Computed values

According to r²SCAN+SOC, Mg3Zr2Ru [P4/mmm] has a V/N of 20.7 Å³/atom.